First-principles data

Li2BaS2 (space group I4/mmm); r2SCAN shifted to the HSE06 gap; onset of direct absorption at 1 per μm 3.27 eV; calculated onset above band gap 0.32 eV; onset of direct absorption at 10 per μm 4.22 eV; direct absorption at 589 nm 0.00 per μm; efficiency of an ideal solar cell 0.5 μm thick by direct absorption 2.2 %
La2CuMnS5 (space group Cmc2_1); DFT-r2SCAN; formation energy -1.68 eV/atom
Cs3Cu2HgF9 (space group C2); r2SCAN+U; magnetic moment 0.00 μB/atom
Sr3Ca2Si2N6 (space group C2/c); DFT-r2SCAN; bulk over shear modulus 1.94; longitudinal sound speed 6.42 km/s; transverse sound speed 3.55 km/s; mean sound speed 3.95 km/s; Debye temperature 471 K; minimum lattice thermal conductivity 1.2 W/(m K)